Si–H bond oxidation in SiF3-H by aqueous HO2⁻, 1 M etchant, +3 explicit H2O, multi-step oxidation / LC-ωPBE-D3(BJ)/SMD//B3LYP-D4 (remark: this method missed its lab check; no saddle was found, so a constrained structure stands in for it; in ωB97M-V/SMD it lies below a neighboring minimum, so is no barrier from that side) / first transition-state free energy referenced to the reactants at infinite separation (silicon–oxygen bond formation, 25 °C) 15.7 kJ mol⁻¹
Si–F bond-breaking reaction of SiF3-F with NH3 in water, 3 additional explicit water molecules, 1 M etchant, associative mechanism / DLPNO-CCSD(T)/CBS//B3LYP-D4 plus ωB97M-V/SMD solvation (remark: this method missed its lab check; no saddle was found, so a constrained structure stands in for it; in ωB97M-V/SMD it lies below a neighboring minimum, so is no barrier from that side) / ΔG_TS1 vs. isolated reactants (Si–O bond making plus 2 H transfers, T = 25 °C) 32.8 kJ mol⁻¹